Calculated properties

mBEEF predicts that Mn<sub>2</sub>FePtNi<sub>2</sub> (space group No. 99) has a magnetization M of 2.11 Bohr magnetons per atom.
r2SCAN+SOC gives Zr<sub>5</sub>Ir<sub>4</sub>Co (space group No. 123) a magnetization M of 0.11 Bohr magnetons per atom.
TPSSh gives NaMoIn<sub>2</sub>F<sub>6</sub> (space group No. 123) (P4/mmm configuration, 33% heteroatomic pairs) a magnetization M of 0.30 Bohr magnetons per atom.
LDA+SOC predicts that MnNi<sub>2</sub>Al<sub>4</sub> (space group No. 166) has a magnetization M of 0.22 Bohr magnetons per atom.
r2SCAN gives MnRu<sub>8</sub>Pt<sub>2</sub>Pd (space group No. 38) (at the lattice parameters of MnFe<sub>8</sub>Pt<sub>2</sub>Pd) a magnetization M of 0.21 Bohr magnetons per atom.
r2SCAN+rVV10 predicts that TaFeB (space group No. 63) (at p = 8 GPa) has a magnetization M of 0.70 Bohr magnetons per atom.
MS0 gives CrGa (space group Pm-3m) a magnetization M of 0.00 Bohr magnetons per atom.
PBEsol gives LaMnSbO<sub>6</sub> (space group No. 149) (-1% isotropic strain within the (0001) plane) a magnetization M of 0.33 Bohr magnetons per atom.